Computed values

compound  space group  theory  remark  formation energy [eV/atom]
orthorhombic Au4CaBaSi4  Cmmm  PBEsol  -  -0.5
trigonal Ru2NbHfN4  P3m1  r2SCAN+rVV10  -  -0.5
Cu3AlS4  I-42m  vdW-DF3-opt2  doubtful: it includes the strain energy of another functional's geometry  -0.6
cubic W4ZrSc  F-43m  HSE06  -  0.0
cubic RhRuZrMg  F-43m  r2SCAN  -  -0.6
rhombohedral Ba3SiSeS3O  R3m  LDA  -  -2.1
orthorhombic Al2InBP4  Amm2  HSE06  doubtful: it includes the strain energy of another functional's geometry  -0.3
Te4AsP3I4  P3m1  LDA  -  -0.2
ScAuZn2  Fm-3m  vdW-DF3-opt1  doubtful: it includes the strain energy of another functional's geometry  -0.5
orthorhombic AlNbHf2C4  Pmmm  r2SCAN  -  -0.6
tetragonal Cu2BaB2  I4/mmm  r2SCAN  -  0.2
tetragonal AlAu2MgCa  I-4m2  PBEsol+D3  -  -0.7